DFT results

According to rev-vdW-DF2, the reaction Ru(dmpd)2* → Ru(CH3C(CH)CHC(CH2)CH3)(dmpd)* + H* on Ru(0001) precovered with 5.0 O per nm² (1.59 nm² cell, dmpd: 2,4-dimethylpentadienyl) has a C-H distance in the transition state (breaking bond) of 1.59 Å, a magnitude of the transition state's imaginary frequency (rigid slab) of 641 cm-1, a net Bader charge on the adsorbate in the transition state of 0.03 e and a zero-point correction to the forward barrier of -0.17 eV.
According to rev-vdW-DF2, the reaction cyclo[C(O)CCHCHCHCH]* → cyclo[C(O)CCCHCHCH]* + H* on Ir(100) has a C-H distance in the transition state (breaking bond) of 1.48 Å, a magnitude of the transition state's imaginary frequency (rigid slab) of 761 cm-1, a net Bader charge on the adsorbate in the transition state of -0.67 e and a zero-point correction to the forward barrier of -0.16 eV.
According to rev-vdW-DF2, the formation of cyclo[C(CHCH₃)CHCHCHCH]* and H* from adsorbed C5H4Et on Rh(100) has a C-H distance in the transition state (breaking bond) of 1.39 Å, a magnitude of the transition state's imaginary frequency (rigid slab) of 506 cm-1, a net Bader charge on the adsorbate in the transition state of -0.13 e and a zero-point correction to the forward barrier of -0.14 eV.
According to rev-vdW-DF2, conversion of the ring species cyclo[C(CH₂CH₃)CH₂CH₂CH₂CH]* to cyclo[C(CH₂CH₃)CH₂CH₂CHCH]* with release of H* onto Al/Ru-terminated RuAl(110) has a C-H distance in the transition state (breaking bond) of 1.52 Å, a magnitude of the transition state's imaginary frequency (rigid slab) of 819 cm-1, a net Bader charge on the adsorbate in the transition state of -0.48 e and a zero-point correction to the forward barrier of -0.13 eV.
At the rev-vdW-DF2 level, CH₃CHCHNCH₃* dissociating to CH₃CCHNCH₃* + H* on Al/Cu-terminated θ-CuAl₂(101) shows a C-H distance in the transition state (breaking bond) of 1.61 Å, a magnitude of the transition state's imaginary frequency (rigid slab) of 1047 cm-1, a net Bader charge on the adsorbate in the transition state of -1.39 e and a zero-point correction to the forward barrier of -0.17 eV.
According to rev-vdW-DF2, the reaction MoO2(acac)2* → MoO2(CH3C(O)CHC(CH2)O)(acac)* + H* on Mo(321) precovered with 5.4 Al per nm² (1.67 nm² cell, acac: acetylacetonate) has a C-H distance in the transition state (breaking bond) of 1.49 Å, a magnitude of the transition state's imaginary frequency (rigid slab) of 931 cm-1, a net Bader charge on the adsorbate in the transition state of -4.33 e and a zero-point correction to the forward barrier of -0.11 eV.
According to rev-vdW-DF2, CHNH₂* → CNH₂* + H* on Pt(111) has a C-H distance in the transition state (breaking bond) of 1.36 Å, a magnitude of the transition state's imaginary frequency (rigid slab) of 375 cm-1, a net Bader charge on the adsorbate in the transition state of 0.09 e and a zero-point correction to the forward barrier of -0.19 eV.
At the rev-vdW-DF2 level, CH₄* → CH₃* + H* on Al/Sc-terminated Al₃Sc(111) with 8.6 CH₃/nm² preadsorbed (1.16 nm² cell) shows a C-H distance in the transition state (breaking bond) of 1.75 Å, a magnitude of the transition state's imaginary frequency (rigid slab) of 625 cm-1, a net Bader charge on the adsorbate in the transition state of -0.97 e and a zero-point correction to the forward barrier of -0.15 eV.
According to rev-vdW-DF2, CH₃C* → CH₂C* + H* on Al/Cu-terminated η2-CuAl(001) (axes b < c < a) has a C-H distance in the transition state (breaking bond) of 1.83 Å, a magnitude of the transition state's imaginary frequency (rigid slab) of 628 cm-1, a net Bader charge on the adsorbate in the transition state of -1.90 e and a zero-point correction to the forward barrier of -0.15 eV.
According to rev-vdW-DF2, the reaction HCO* → CO* + H* on Si-terminated Mo5Si3(110) has a C-H distance in the transition state (breaking bond) of 1.20 Å, a magnitude of the transition state's imaginary frequency (rigid slab) of 304 cm-1, a net Bader charge on the adsorbate in the transition state of -0.70 e and a zero-point correction to the forward barrier of -0.08 eV.